Ta6Cr2FeCo3 [Immm, no. 71] by DFT (r2SCAN) -> volume 14.5 Å³ per atom
Zr2TaC2N [I4/mmm, no. 139] by DFT (PBEsol) -> density of states within about 0.2 eV of the Fermi level 0.285 states/eV per atom, shear modulus (Hill average) 189.8 GPa, Young's modulus (Hill average) 462.4 GPa, elastic constant C11 489.3 GPa, elastic constant C12 194.0 GPa, elastic constant C13 117.9 GPa
ordered K0.2Na0.8I [R-3m, no. 166] by hybrid DFT (HSE06) (remark: without LO-TO splitting) -> top optical phonon 163 cm⁻¹
Sb4AlNAs4 [I-4], +1% uniaxial strain along [110], other dimensions held by DFT (r2SCAN) (remark: without LO-TO splitting) -> top optical phonon 390 cm⁻¹